Relaxed structures from a DFT study of V on Si's site at the extrinsic stacking fault on (111) in Si (Fd-3m)

They can include metastable forms and reference structures, such as a clean host or a free molecule. Learned potentials proposed many of the starting structures, and made any amorphous part.

A guest at one site (Si239V, charge +1, net moment 1.1 μB), relaxed in r2SCAN:
240
Lattice="11.5496 -6.6682 0 0 13.3363 0 0 0 31.4698" pbc="T T T"
Si 5.778 -3.332 2.341
Si 9.628 -3.332 2.342
Si 0.003 0.002 2.341
Si 3.853 0.002 2.341
Si 7.703 0.002 2.341
Si 1.928 3.335 2.341
Si 5.778 3.336 2.341
Si 9.629 3.336 2.34
Si 0.003 6.67 2.341
Si 3.853 6.67 2.341
Si 7.704 6.67 2.341
Si 1.928 10.004 2.342
Si 7.703 -4.444 3.126
Si 1.928 -1.11 3.126
Si 5.778 -1.109 3.124
Si 9.628 -1.109 3.126
Si 0.003 2.224 3.126
Si 3.853 2.225 3.126
Si 7.704 2.225 3.125
Si 1.928 5.558 3.124
Si 5.779 5.559 3.125
Si 9.628 5.559 3.126
Si 0.003 8.893 3.126
Si 3.854 8.892 3.126
Si 7.706 -4.442 5.482
Si 1.93 -1.108 5.482
Si 5.779 -1.108 5.48
Si 9.63 -1.107 5.482
Si 0.005 2.225 5.482
Si 3.855 2.226 5.482
Si 7.707 2.227 5.481
Si 1.93 5.559 5.48
Si 5.782 5.561 5.481
Si 9.63 5.56 5.482
Si 0.006 8.894 5.482
Si 3.856 8.893 5.482
Si 9.63 -5.554 6.268
Si 3.855 -2.22 6.266
Si 7.703 -2.219 6.264
Si 1.93 1.114 6.268
Si 5.782 1.115 6.264
Si 9.63 1.115 6.268
Si 0.005 4.448 6.266
Si 3.857 4.449 6.264
Si 7.705 4.449 6.268
Si 1.93 7.781 6.264
Si 5.781 7.782 6.268
Si 0.004 11.117 6.268
Si 9.633 -5.554 8.624
Si 3.857 -2.219 8.621
Si 7.704 -2.217 8.619
Si 1.932 1.115 8.624
Si 5.785 1.118 8.618
Si 9.632 1.116 8.625
Si 0.007 4.45 8.621
Si 7.707 4.45 8.625
Si 3.861 4.452 8.618
Si 1.932 7.78 8.619
Si 5.783 7.784 8.625
Si 0.006 11.119 8.625
Si 5.78 -3.33 9.409
Si 9.626 -3.329 9.402
Si 0.006 0.003 9.417
Si 3.86 0.005 9.401
Si 7.706 0.004 9.408
Si 1.935 3.341 9.401
Si 5.781 3.338 9.409
Si 9.63 3.339 9.413
Si 0.006 6.671 9.408
Si 3.856 6.672 9.408
Si 7.707 6.671 9.413
Si 1.93 10.001 9.402
Si 5.783 -3.328 11.763
Si 9.628 -3.325 11.753
Si 0.017 0.01 11.776
Si 3.87 0.008 11.752
Si 7.711 0.006 11.762
Si 1.942 3.348 11.751
Si 5.784 3.339 11.764
Si 9.634 3.339 11.769
Si 0.009 6.672 11.762
Si 3.861 6.675 11.762
Si 7.709 6.674 11.769
Si 1.934 10 11.753
Si 1.954 -1.116 12.536
Si 0.01 2.25 12.535
Si 7.705 -4.441 12.554
Si 5.786 -1.107 12.555
Si 9.631 -1.108 12.556
Si 3.856 2.226 12.552
Si 7.705 2.225 12.56
Si 1.934 5.565 12.555
Si 5.78 5.56 12.56
Si 9.632 5.561 12.567
Si 0.007 8.893 12.554
Si 3.856 8.895 12.556
Si 2.02 -1.147 14.892
Si 5.796 -1.114 14.927
Si 9.625 -1.105 14.929
Si 3.855 2.226 14.925
Si 7.687 2.203 14.932
Si 11.547 2.22 14.927
Si 0.016 2.325 14.891
Si 9.524 5.499 14.937
Si 1.934 5.577 14.927
Si 5.751 5.556 14.932
Si 3.855 8.889 14.929
Si 7.696 8.89 14.927
V 0.002 0.003 15.636
Si 5.776 -3.331 15.722
Si 9.616 -3.326 15.726
Si 3.887 0.006 15.72
Si 7.707 -0.008 15.727
Si 5.776 3.335 15.723
Si 9.609 3.297 15.732
Si 1.949 3.364 15.72
Si 0.004 6.668 15.722
Si 3.847 6.679 15.727
Si 7.66 6.673 15.732
Si 1.927 9.991 15.726
Si 9.618 -3.34 18.077
Si 3.842 -0.006 18.071
Si 7.69 -0.008 18.077
Si 11.541 -0.003 18.074
Si 1.916 3.33 18.071
Si 5.765 3.328 18.075
Si 9.614 3.321 18.082
Si 11.517 6.648 18.091
Si 3.838 6.663 18.077
Si 7.683 6.665 18.082
Si 1.917 10 18.077
Si 5.768 9.996 18.074
Si 1.911 1.103 18.848
Si 7.695 -2.228 18.868
Si 11.545 -2.225 18.864
Si 5.767 1.107 18.867
Si 9.616 1.102 18.871
Si 3.842 4.441 18.867
Si 7.692 4.441 18.868
Si 11.54 4.431 18.878
Si 1.918 7.778 18.868
Si 5.763 7.776 18.871
Si 9.608 7.778 18.877
Si 3.846 11.111 18.864
Si 7.693 -2.227 21.241
Si 11.544 -2.227 21.238
Si 1.917 1.106 21.23
Si 5.769 1.108 21.24
Si 9.618 1.105 21.243
Si 3.844 4.442 21.24
Si 7.694 4.442 21.242
Si 11.542 4.434 21.249
Si 1.919 7.776 21.241
Si 5.766 7.777 21.243
Si 9.611 7.778 21.248
Si 3.844 11.11 21.238
Si 9.616 -3.337 22.035
Si 3.839 -0.005 22.028
Si 7.69 -0.007 22.034
Si 11.541 -0.007 22.033
Si 1.916 3.326 22.028
Si 5.765 3.328 22.033
Si 9.613 3.325 22.037
Si 3.84 6.662 22.034
Si 7.686 6.662 22.037
Si 11.538 6.661 22.027
Si 1.918 9.995 22.035
Si 5.765 9.998 22.033
Si 9.622 -3.335 24.388
Si 3.845 -0.002 24.383
Si 7.696 -0.003 24.387
Si 11.547 -0.003 24.386
Si 1.921 3.33 24.383
Si 5.772 3.332 24.386
Si 9.62 3.331 24.389
Si 3.846 6.666 24.387
Si 7.695 6.665 24.389
Si 11.547 6.666 24.382
Si 1.923 10 24.388
Si 5.771 10 24.386
Si 11.544 -4.45 25.171
Si 5.768 -1.114 25.172
Si 9.62 -1.114 25.174
Si 3.844 2.219 25.171
Si 7.693 2.218 25.175
Si 11.545 2.219 25.173
Si 1.92 5.552 25.172
Si 5.768 5.553 25.175
Si 9.62 5.554 25.172
Si 3.846 8.887 25.174
Si 7.694 8.888 25.173
Si 1.919 12.222 25.171
Si 1.924 -1.112 27.527
Si 5.773 -1.112 27.528
Si 9.623 -1.112 27.529
Si -0.001 2.222 27.527
Si 3.849 2.222 27.527
Si 7.698 2.221 27.53
Si 1.924 5.555 27.528
Si 5.773 5.555 27.53
Si 9.624 5.556 27.528
Si -0.001 8.89 27.528
Si 3.849 8.889 27.529
Si 7.698 8.89 27.528
Si 7.697 -2.224 28.314
Si 11.547 -2.225 28.314
Si 1.923 1.11 28.314
Si 5.772 1.11 28.315
Si 9.623 1.11 28.315
Si 3.847 4.443 28.315
Si 7.698 4.444 28.314
Si 11.548 4.444 28.314
Si 1.923 7.777 28.314
Si 5.773 7.778 28.315
Si 9.623 7.778 28.314
Si 3.847 11.112 28.314
Si 9.626 -5.556 30.67
Si 3.851 -2.222 30.67
Si 7.701 -2.222 30.67
Si 1.926 1.112 30.669
Si 5.776 1.112 30.671
Si 9.626 1.112 30.67
Si 0.001 4.446 30.67
Si 3.851 4.445 30.67
Si 7.701 4.446 30.67
Si 1.926 7.779 30.67
Si 5.776 7.78 30.67
Si 0.002 11.114 30.67
Si 5.776 -3.334 31.455
Si 9.625 -3.334 31.455
Si 0.001 0 31.455
Si 3.85 0 31.455
Si 7.701 0 31.455
Si 1.926 3.334 31.455
Si 5.776 3.334 31.455
Si 9.626 3.335 31.454
Si 0.001 6.668 31.455
Si 3.851 6.668 31.455
Si 7.701 6.669 31.455
Si 1.926 10.002 31.455

A guest at one site (Si239V, charge +1, net moment 1.3 μB), relaxed in r2SCAN:
240
Lattice="11.5496 -6.6682 0 0 13.3363 0 0 0 31.4698" pbc="T T T"
Si 5.777 -3.334 2.34
Si 9.626 -3.333 2.341
Si 0.003 0.002 2.339
Si 3.852 0.001 2.341
Si 7.701 0.001 2.339
Si 1.927 3.335 2.341
Si 5.777 3.335 2.341
Si 9.627 3.335 2.34
Si 0.002 6.669 2.341
Si 3.852 6.668 2.339
Si 7.702 6.669 2.341
Si 1.927 10.003 2.341
Si 7.701 -4.445 3.126
Si 1.926 -1.111 3.125
Si 5.776 -1.111 3.124
Si 9.625 -1.11 3.123
Si 0.001 2.223 3.125
Si 3.851 2.223 3.127
Si 7.701 2.223 3.124
Si 1.926 5.557 3.125
Si 5.776 5.557 3.125
Si 9.628 5.558 3.123
Si 0.001 8.891 3.126
Si 3.851 8.889 3.123
Si 7.702 -4.444 5.482
Si 1.927 -1.11 5.48
Si 5.777 -1.11 5.48
Si 9.624 -1.108 5.478
Si 0.002 2.224 5.481
Si 3.852 2.224 5.483
Si 7.702 2.225 5.48
Si 1.927 5.558 5.481
Si 5.777 5.558 5.481
Si 9.63 5.56 5.478
Si 0.002 8.892 5.482
Si 3.852 8.889 5.477
Si 9.626 -5.555 6.267
Si 7.7 -2.221 6.266
Si 11.548 -2.22 6.261
Si 1.926 1.112 6.266
Si 5.777 1.112 6.265
Si 9.625 1.113 6.266
Si 3.851 4.447 6.267
Si 7.705 4.449 6.259
Si 1.926 7.78 6.267
Si 5.776 7.78 6.266
Si 0.002 11.115 6.266
Si 3.851 11.11 6.259
Si 9.626 -5.555 8.623
Si 7.699 -2.22 8.622
Si 11.544 -2.217 8.615
Si 1.926 1.112 8.623
Si 5.777 1.113 8.621
Si 9.625 1.114 8.622
Si 3.851 4.448 8.623
Si 7.708 4.451 8.612
Si 1.926 7.781 8.623
Si 5.776 7.78 8.623
Si 0.002 11.116 8.622
Si 3.851 11.107 8.612
Si 5.774 -3.335 9.406
Si 9.622 -3.332 9.406
Si 0 0.001 9.409
Si 3.851 -0.01 9.393
Si 7.699 0.001 9.409
Si 11.548 0.002 9.406
Si 1.917 3.34 9.397
Si 5.785 3.34 9.393
Si 9.626 3.336 9.406
Si 3.85 6.669 9.409
Si 7.7 6.669 9.407
Si 1.925 10.003 9.407
Si 3.847 -0.011 11.745
Si 1.909 3.345 11.75
Si 5.785 3.345 11.745
Si 11.548 -6.666 11.765
Si 5.774 -3.331 11.761
Si 9.621 -3.33 11.761
Si 7.699 0.003 11.764
Si 11.547 0.005 11.761
Si 9.625 3.337 11.761
Si 3.849 6.672 11.765
Si 7.7 6.671 11.763
Si 1.925 10.005 11.763
Si 3.85 2.224 12.48
Si 7.696 -4.444 12.553
Si 11.541 -4.442 12.552
Si 1.924 -1.11 12.552
Si 5.771 -1.112 12.552
Si 9.622 -1.109 12.553
Si 7.7 2.227 12.552
Si 11.548 2.226 12.553
Si 1.918 5.562 12.552
Si 5.774 5.558 12.551
Si 9.622 5.557 12.554
Si 3.848 8.893 12.554
Si 11.515 -4.445 14.925
Si 1.922 -1.106 14.925
Si 5.79 -1.129 14.926
Si 9.625 -1.112 14.927
V 3.827 2.241 14.918
Si 7.725 2.218 14.925
Si 1.908 5.584 14.925
Si 5.769 5.557 14.925
Si 9.622 5.555 14.928
Si 0.003 8.902 14.926
Si 3.849 8.894 14.928
Si 7.689 8.883 14.926
Si 11.547 -6.665 15.72
Si 9.603 -3.333 15.72
Si 7.707 -0.002 15.72
Si 11.54 0.02 15.72
Si 9.64 3.339 15.722
Si 1.837 3.384 15.739
Si 3.847 6.671 15.72
Si 7.7 6.666 15.721
Si 1.929 10.006 15.721
Si 5.779 9.992 15.723
Si 3.87 -0.06 15.756
Si 5.845 3.35 15.757
Si 9.622 -3.339 18.072
Si 3.852 -0.019 18.098
Si 7.699 -0.005 18.073
Si 11.548 -0.003 18.072
Si 1.921 3.331 18.085
Si 5.788 3.335 18.099
Si 9.625 3.329 18.075
Si 3.847 6.666 18.072
Si 7.696 6.661 18.074
Si 11.545 6.664 18.071
Si 1.925 10.001 18.074
Si 5.774 9.997 18.075
Si 7.702 -2.225 18.868
Si 11.546 -2.222 18.873
Si 1.925 1.105 18.864
Si 5.78 1.107 18.873
Si 9.627 1.109 18.867
Si 3.854 4.445 18.865
Si 7.713 4.447 18.886
Si 1.925 7.779 18.865
Si 5.776 7.776 18.867
Si 9.624 7.777 18.865
Si 0.002 11.112 18.867
Si 3.854 11.1 18.886
Si 7.7 -2.225 21.241
Si 11.547 -2.223 21.245
Si 1.925 1.109 21.237
Si 5.777 1.108 21.243
Si 9.625 1.11 21.241
Si 3.85 4.444 21.238
Si 1.925 7.777 21.239
Si 5.776 7.776 21.24
Si 9.625 7.778 21.239
Si 0.002 11.112 21.24
Si 7.707 4.446 21.254
Si 3.851 11.104 21.254
Si 9.62 -3.339 22.034
Si 3.847 -0.006 22.033
Si 7.698 -0.005 22.035
Si 11.547 -0.002 22.035
Si 1.922 3.33 22.031
Si 5.773 3.331 22.033
Si 9.627 3.329 22.038
Si 3.847 6.664 22.032
Si 7.698 6.667 22.038
Si 11.547 6.664 22.032
Si 1.92 9.995 22.038
Si 5.775 9.995 22.038
Si 5.778 -3.337 24.39
Si 9.626 -3.336 24.387
Si 0.001 -0.001 24.385
Si 3.851 -0.001 24.386
Si 7.702 -0.002 24.387
Si 1.927 3.333 24.384
Si 5.776 3.333 24.386
Si 9.628 3.332 24.39
Si 0.002 6.667 24.388
Si 3.851 6.667 24.386
Si 7.701 6.669 24.389
Si 1.925 10 24.39
Si 5.774 -1.114 25.173
Si 9.624 -1.115 25.173
Si 0 2.22 25.173
Si 3.849 2.22 25.172
Si 7.699 2.22 25.173
Si 1.924 5.554 25.172
Si 5.774 5.554 25.173
Si 9.624 5.554 25.173
Si -0.001 8.887 25.178
Si 3.849 8.888 25.174
Si 7.7 8.888 25.177
Si 1.924 12.222 25.173
Si 7.702 -4.446 27.531
Si 1.926 -1.112 27.528
Si 5.776 -1.112 27.528
Si 9.626 -1.113 27.529
Si 0.002 2.222 27.528
Si 3.851 2.222 27.527
Si 7.701 2.222 27.528
Si 1.926 5.556 27.528
Si 5.776 5.556 27.528
Si 9.626 5.556 27.528
Si 0.002 8.889 27.531
Si 3.851 8.89 27.529
Si 7.7 -2.224 28.315
Si 1.925 1.11 28.314
Si 5.774 1.11 28.314
Si 9.624 1.109 28.315
Si 0 4.443 28.314
Si 3.85 4.443 28.314
Si 7.699 4.444 28.314
Si 1.925 7.777 28.315
Si 5.775 7.778 28.315
Si 9.625 7.778 28.315
Si 0 11.112 28.315
Si 3.85 11.112 28.314
Si 9.627 -5.557 30.67
Si 3.852 -2.223 30.67
Si 7.701 -2.223 30.67
Si 1.927 1.112 30.669
Si 5.776 1.112 30.669
Si 9.626 1.111 30.67
Si 0.002 4.445 30.67
Si 3.852 4.445 30.669
Si 7.702 4.445 30.67
Si 1.927 7.779 30.67
Si 5.777 7.779 30.67
Si 0.002 11.114 30.67
Si 5.776 -3.335 31.455
Si 9.625 -3.335 31.455
Si 0.001 0 31.454
Si 3.851 -0.001 31.455
Si 7.7 0 31.454
Si 1.926 3.333 31.455
Si 5.775 3.333 31.455
Si 9.626 3.333 31.455
Si 0.001 6.667 31.455
Si 3.851 6.667 31.454
Si 7.701 6.668 31.455
Si 1.926 10.001 31.455

A guest at one site (Si239V, charge +1, net moment 1.1 μB), relaxed in r2SCAN:
240
Lattice="11.5496 -6.6682 0 0 13.3363 0 0 0 31.4698" pbc="T T T"
Si 5.776 -3.332 2.34
Si 9.626 -3.332 2.34
Si 0.004 0.003 2.337
Si 3.851 0.002 2.341
Si 7.699 0.003 2.337
Si 1.927 3.336 2.34
Si 5.776 3.336 2.341
Si 9.626 3.336 2.34
Si 0 6.671 2.339
Si 3.851 6.67 2.337
Si 7.702 6.671 2.339
Si 1.926 10.004 2.34
Si 7.701 -4.443 3.125
Si 1.926 -1.11 3.124
Si 5.776 -1.11 3.124
Si 9.623 -1.108 3.119
Si 0.001 2.225 3.123
Si 3.851 2.225 3.127
Si 7.701 2.225 3.123
Si 1.926 5.56 3.121
Si 5.776 5.56 3.121
Si 9.629 5.56 3.119
Si 0.001 8.893 3.125
Si 3.851 8.891 3.122
Si 7.701 -4.443 5.481
Si 1.926 -1.11 5.481
Si 5.776 -1.11 5.481
Si 9.62 -1.106 5.473
Si 0.001 2.226 5.479
Si 3.851 2.225 5.484
Si 7.701 2.226 5.479
Si 1.925 5.561 5.476
Si 5.777 5.561 5.476
Si 9.632 5.562 5.474
Si 0.001 8.893 5.481
Si 3.851 8.89 5.477
Si 9.627 -5.554 6.265
Si 3.851 -2.225 6.259
Si 7.7 -2.221 6.266
Si 11.544 -2.216 6.251
Si 1.925 1.113 6.267
Si 5.777 1.113 6.267
Si 9.625 1.114 6.265
Si 3.851 4.451 6.261
Si 7.707 4.452 6.251
Si 1.926 7.781 6.265
Si 5.776 7.782 6.265
Si 0.001 11.116 6.267
Si 9.627 -5.554 8.622
Si 7.702 -2.221 8.624
Si 11.541 -2.211 8.601
Si 1.922 1.115 8.624
Si 5.78 1.115 8.623
Si 9.624 1.114 8.622
Si 3.851 4.453 8.615
Si 7.71 4.457 8.603
Si 1.927 7.783 8.621
Si 5.775 7.783 8.622
Si 0 11.115 8.624
Si 3.851 11.11 8.615
Si 11.548 -6.668 9.411
Si 5.776 -3.332 9.41
Si 9.628 -3.332 9.407
Si 3.85 0 9.393
Si 7.701 0 9.41
Si 1.913 3.347 9.38
Si 5.785 3.347 9.381
Si 9.621 3.336 9.408
Si 0 6.672 9.407
Si 3.85 6.672 9.41
Si 7.7 6.672 9.407
Si 1.923 10.003 9.41
Si 3.85 -0.105 11.743
Si 1.884 3.382 11.725
Si 5.817 3.383 11.727
Si 9.631 -3.333 11.763
Si 7.701 -0.005 11.765
Si 11.543 0.008 11.762
Si 9.621 3.334 11.764
Si 3.852 6.674 11.765
Si 7.71 6.677 11.763
Si 1.914 9.982 11.765
Si 5.788 9.983 11.765
Si 0.001 13.331 11.765
Si 7.711 -4.45 12.559
Si 5.791 -1.141 12.56
Si 9.627 -1.114 12.556
Si 0.005 2.217 12.558
V 3.849 2.187 12.563
Si 7.694 2.217 12.56
Si 11.536 2.217 12.559
Si 1.918 5.578 12.559
Si 5.783 5.579 12.559
Si 9.622 5.554 12.556
Si 3.849 8.891 12.558
Si 1.908 12.194 12.56
Si 5.775 -1.121 14.933
Si 9.625 -1.115 14.93
Si 0.001 2.22 14.932
Si 7.698 2.22 14.933
Si 11.548 2.218 14.931
Si 1.922 5.552 14.932
Si 5.777 5.552 14.933
Si 9.623 5.553 14.93
Si 3.849 8.886 14.931
Si 7.701 8.887 14.931
Si 1.924 12.215 14.932
Si 3.852 2.222 15.002
Si 9.628 -3.336 15.722
Si 3.852 -0.017 15.735
Si 7.702 -0.003 15.721
Si 1.916 3.336 15.74
Si 5.789 3.337 15.742
Si 9.626 3.332 15.722
Si 0.002 6.666 15.725
Si 3.852 6.665 15.721
Si 7.702 6.666 15.725
Si 1.926 9.997 15.724
Si 5.778 9.997 15.724
Si 0.001 13.333 15.72
Si 9.62 -3.338 18.074
Si 3.845 -0.014 18.085
Si 7.695 -0.005 18.073
Si 11.543 -0.004 18.076
Si 1.911 3.336 18.089
Si 5.781 3.337 18.09
Si 9.62 3.331 18.075
Si 3.845 6.663 18.074
Si 7.697 6.664 18.076
Si 11.545 6.664 18.073
Si 1.92 9.995 18.076
Si 5.771 9.995 18.076
Si 9.625 -5.558 18.867
Si 7.698 -2.226 18.867
Si 11.542 -2.221 18.878
Si 1.923 1.109 18.867
Si 5.774 1.109 18.867
Si 9.623 1.11 18.868
Si 3.849 4.444 18.869
Si 7.706 4.448 18.879
Si 1.924 7.776 18.868
Si 5.775 7.775 18.868
Si 0 11.111 18.867
Si 3.849 11.103 18.875
Si 9.625 -5.558 21.24
Si 7.699 -2.224 21.239
Si 11.545 -2.222 21.247
Si 1.924 1.109 21.24
Si 5.775 1.109 21.239
Si 9.623 1.11 21.24
Si 3.849 4.445 21.241
Si 7.703 4.446 21.248
Si 1.924 7.777 21.241
Si 5.774 7.777 21.241
Si 0 11.112 21.24
Si 3.849 11.108 21.245
Si 9.618 -3.338 22.036
Si 3.846 -0.004 22.032
Si 7.695 -0.004 22.033
Si 11.544 -0.001 22.036
Si 1.92 3.331 22.033
Si 5.771 3.331 22.033
Si 9.622 3.33 22.036
Si 3.846 6.665 22.034
Si 7.696 6.667 22.036
Si 11.545 6.664 22.033
Si 1.919 9.997 22.035
Si 5.772 9.997 22.035
Si 5.776 -3.335 24.387
Si 9.624 -3.335 24.388
Si 0.001 0 24.386
Si 3.851 0 24.385
Si 7.7 0 24.386
Si 1.926 3.334 24.385
Si 5.776 3.334 24.385
Si 9.626 3.333 24.388
Si 0 6.669 24.388
Si 3.85 6.668 24.387
Si 7.701 6.669 24.388
Si 1.925 10.001 24.387
Si 11.548 -4.447 25.173
Si 5.773 -1.113 25.173
Si 9.623 -1.113 25.174
Si 3.848 2.221 25.172
Si 7.698 2.221 25.173
Si 11.548 2.221 25.176
Si 1.923 5.555 25.173
Si 5.773 5.555 25.173
Si 9.623 5.555 25.174
Si 3.848 8.89 25.173
Si 7.698 8.89 25.176
Si 1.923 12.223 25.173
Si 7.7 -4.445 27.53
Si 1.926 -1.111 27.528
Si 5.775 -1.111 27.528
Si 9.625 -1.111 27.528
Si 0.001 2.223 27.528
Si 3.851 2.223 27.527
Si 7.7 2.223 27.528
Si 1.926 5.557 27.528
Si 5.776 5.557 27.528
Si 9.626 5.557 27.529
Si 0.001 8.891 27.53
Si 3.851 8.892 27.528
Si 9.624 -5.557 28.314
Si 3.849 -2.223 28.314
Si 7.699 -2.223 28.314
Si 1.925 1.111 28.313
Si 5.774 1.111 28.313
Si 9.624 1.111 28.314
Si -0.001 4.445 28.314
Si 3.849 4.445 28.313
Si 7.699 4.445 28.314
Si 1.924 7.779 28.314
Si 5.774 7.779 28.314
Si 0 11.114 28.314
Si 9.626 -5.555 30.669
Si 3.851 -2.221 30.67
Si 7.701 -2.221 30.669
Si 1.927 1.113 30.668
Si 5.775 1.113 30.668
Si 9.625 1.113 30.669
Si 0.001 4.447 30.67
Si 3.851 4.446 30.669
Si 7.701 4.447 30.67
Si 1.926 7.781 30.669
Si 5.776 7.781 30.669
Si 0.001 11.115 30.669
Si 5.776 -3.333 31.454
Si 9.625 -3.333 31.454
Si 0.002 0.002 31.452
Si 3.85 0.001 31.455
Si 7.699 0.002 31.452
Si 1.926 3.335 31.454
Si 5.775 3.335 31.454
Si 9.625 3.335 31.454
Si 0 6.67 31.453
Si 3.85 6.669 31.452
Si 7.701 6.67 31.453
Si 1.926 10.003 31.454
